First-principles data

Compound  Symmetry  Theory  Result
tetragonal molybdenum dioxide  -  r²SCAN  site-averaged Mo spin moment (incl. induced contributions) 1.99 μ_B
Na3CrCl6  P-31c, no. 163  r2SCAN+U  site-averaged Cr spin moment (incl. induced contributions) 3 μ_B
CsGdHgSe3  Cmcm  r2SCAN+rVV10  site-averaged Gd spin moment (incl. induced contributions) 7 μ_B
CsCo2InCl8  R-3, no. 148  r2SCAN+U+rVV10  site-averaged Co spin moment (incl. induced contributions) 3 μ_B
CaRhF6  R-3, no. 148  r²SCAN  site-averaged Rh spin moment (incl. induced contributions) 1 μ_B
Ra2MgPtO6  Fm-3m, no. 225  r²SCAN  site-averaged Pt spin moment (incl. induced contributions) 1.99 μ_B
FrKMnBr4  P21/m, no. 11  r2SCAN+U+rVV10  site-averaged Mn spin moment (incl. induced contributions) 5 μ_B
europium(II) borohydride (Eu(BH4)2)  Pbcn, no. 60  r2SCAN+U  site-averaged Eu spin moment (incl. induced contributions) 7 μ_B
Ta4MnNi  I422, no. 97  r²SCAN  site-averaged Mn spin moment (incl. induced contributions) 1.41 μ_B
BaSm2NiO5  Immm, no. 71  r²SCAN  site-averaged Ni spin moment (incl. induced contributions) 1.91 μ_B
TiCrFeAl  F-43m, no. 216  r²SCAN  site-averaged Cr spin moment (incl. induced contributions) 2.99 μ_B
erbium ruthenate pyrochlore  -  r²SCAN  site-averaged Ru spin moment (incl. induced contributions) 1.87 μ_B
colquiriite-type LiCaNiF6  -  r2SCAN+U  site-averaged Ni spin moment (incl. induced contributions) 3 μ_B
murdochite-type Mg6MnO8  -  r2SCAN+U  site-averaged Mn spin moment (incl. induced contributions) 3 μ_B
CaFeAl4  Pmma, no. 51  r²SCAN  site-averaged Fe spin moment (incl. induced contributions) 1.35 μ_B
Cs2NaTi3F12  R-3m, no. 166  r2SCAN+U  site-averaged Ti spin moment (incl. induced contributions) 1 μ_B
Cr4WF12  I4/mmm, no. 139  r2SCAN+U  site-averaged Cr spin moment (incl. induced contributions) 4 μ_B; site-averaged W spin moment (incl. induced contributions) 2 μ_B
NiNF  P-3m1, no. 164  r2SCAN+rVV10  site-averaged Ni spin moment (incl. induced contributions) 1 μ_B
Ag2FeInO4  P-3m1, no. 164  r2SCAN+U  site-averaged Fe spin moment (incl. induced contributions) 5 μ_B
Zn2Mn3O8  P63mc, no. 186  r2SCAN+U  site-averaged Mn spin moment (incl. induced contributions) 3 μ_B
CaGe2VO6  C2/c, no. 15  r²SCAN  site-averaged V spin moment (incl. induced contributions) 2.91 μ_B
LiNbO3-type nickel(II) titanate  -  r2SCAN+U  site-averaged Ni spin moment (incl. induced contributions) 2 μ_B
RbCdFe2Br8  C2/m, no. 12  r²SCAN  site-averaged Fe spin moment (incl. induced contributions) 4.49 μ_B
sodium ferrate (Na2FeO4)  Cmcm, no. 63  r2SCAN+U  site-averaged Fe spin moment (incl. induced contributions) 2 μ_B